DFT results

V2W, (10-10) film, about 11 Å thick ({211} on the underlying cubic axes) by DFT-HSE06 -> calculated band gap E_g 0.00 eV
AgRuScY (space group P4mm) by HSE12s+SOC -> calculated band gap E_g 0.00 eV
MgAgP (space group F-43m) by TASK -> calculated band gap E_g 1.15 eV
YSc4AlN6 (space group P3m1) by DFT-HSE06 -> calculated band gap E_g 1.07 eV
Ag4SbSe4 (space group C2/m) by DFT-HSE06 -> calculated band gap E_g 0.00 eV
P2S3 (space group Pnma) by TM -> calculated band gap E_g 0.79 eV
GaInSeTe (space group P3m1), atomically thin sheet, 1 monolayer by rVV10 -> calculated band gap E_g 0.37 eV
K5AuP2 (space group R-3m) by DFT-r2SCAN -> calculated band gap E_g 1.61 eV